Cu2CdSiTe2Se2 in Fmm2 by r²SCAN and r²SCAN+rVV10 => maximum polar-mode LO frequency ωLO 392 1/cm
BaCaGe in Pnma by r2SCAN => maximum polar-mode LO frequency ωLO 193 1/cm
Ba8Bi4O17 in P1 by r2SCAN => maximum polar-mode LO frequency ωLO 621 1/cm
Lu3Ga5O12 in Ia-3d by r2SCAN => maximum polar-mode LO frequency ωLO 726 1/cm
Na2Ti3Cl8 in C2/m by r²SCAN+U and HSE06 => maximum polar-mode LO frequency ωLO 309 1/cm
BaAg2MgV2O8 in P-3 by r2SCAN => maximum polar-mode LO frequency ωLO 930 1/cm
VS3 in P2_1/m by r²SCAN+rVV10 and PBEsol+U => maximum polar-mode LO frequency ωLO 601 1/cm
α-MgAgSb by r2SCAN => maximum polar-mode LO frequency ωLO 246 1/cm